DFT results

Formula, Case, Functional, Remark, Fermi level above the amorphous InGaZn4O7 VBM at which charge states +1 and 0 have equal formation energy [eV]
O_i point defect near the interface of a-Al2O3 on a-InGaZn4O7, "a-Al2O3, distance to interface 2 = 1.4 Å, q = +1: bonds to 2 Al + 1 In, q = -2: bonds to 2 Al + 1 In", TASK, one site in one model; one charge is only metastable; the glass itself may hold the carrier; the defect moves or rebonds away from this site; the same calculation in HSE06 missed its lab check, -0.18